## trigonal Ba2SbI (space group P3m1)
PBEsol results
m_e*: 0.71 m₀

## cubic magnesium zinc oxide Mg3ZnO4 (space group Pm-3m), [001]–[110] shear strain: +0.75%
revPBE+U+D4 results
m_e*: 0.28 m₀

## cubic Sr2HfSiO6 (space group Fm-3m)
LDA results
m_e*: 0.68 m₀

## trigonal gallium aluminum arsenide Ga3Al5As8 (space group P3m1), (11-20) biaxial strain, ε = -1.2%
r2SCAN results
m_e*: 0.15 m₀

## SnGeO4 (space group P321), at 1 GPa
r2SCAN results
m_e*: 0.43 m₀

## monoclinic magnesium zinc sulfide Mg3Zn5S8 (space group Pm)
LAK results
m_e*: 0.25 m₀

## orthorhombic Pb4SSeTe2 (space group Pmm2), (010) biaxial strain, ε = +1.6%
PBEsol results
remark: doubtful: the gap is so narrow that the bands may be inverted
m_e*: 0.12 m₀

## rhombohedral potassium niobate, (0001) biaxial strain, ε = +1.6%
PBE results
m_e*: 1.36 m₀

## hexagonal WMoS2Se2 (space group P-6m2), uniaxial strain ε = -1% along [1-100]
PBE+D3(BJ) results
m_e*: 0.66 m₀

## tetragonal calcium bismuth tantalum oxide Ca2BiTaO6 (space group I4/m), at a pressure of 4 GPa
optB88-vdW results
m_e*: 0.62 m₀

## Al3GaO6 (space group R3), -1% biaxial strain in the (0001) plane
PBEsol results
m_e*: 0.39 m₀

## monoclinic potassium hexachlorostannate, (010) biaxial strain, ε = +1.6%
TASK results
m_e*: 1.12 m₀

## monoclinic Zr3SiO8 (space group C2/m)
PBEsol results
m_e*: 0.71 m₀

## cubic barium chloride (space group Fm-3m)
PBEsol results
remark: doubtful
m_e*: 0.39 m₀

## monoclinic lead zirconium tin oxide Pb2ZrSnO6 (space group Cm), (001) biaxial strain, ε = -1.2%
PBEsol results
m_e*: 0.34 m₀

## tetragonal magnesium lead oxide MgPbO2 (space group P4mm)
vdW-DF-cx results
remark: doubtful: it relaxed to a cell whose proportions differ from the given one's by over 8%
m_e*: 0.52 m₀

## LiBiO2 (space group P63/mmc)
r2SCAN results
m_e*: 0.42 m₀

## rhombohedral Tl6TeO6 (space group R-3), uniaxial strain ε = +1.5% along [1-100]
PBE results
remark: doubtful
m_e*: 0.47 m₀

## Al3P2As (space group P3m1), +2.4% biaxial strain in the (0001) plane
PBE results
m_e*: 0.34 m₀

## trigonal SnO2 (tin dioxide) (space group P3_121)
LDA results
m_e*: 0.22 m₀
lab value: SnO2 (P42/mnm): electron mass 0.3 m_e (density-of-states)

## SrBrI, sheet
PW91 results
m_e*: 0.39 m₀

## tetragonal cesium lithium zinc fluoride CsLiZnF4 (space group P4/mmm)
r2SCAN results
m_e*: 0.55 m₀

## orthorhombic GeSiO4 (space group Cmmm), at a pressure of 6 GPa
GLLB-SC results
m_e*: 0.38 m₀

## hexagonal GeSiC2 (space group P-6m2)
r2SCAN+D3(BJ) results
m_e*: 0.46 m₀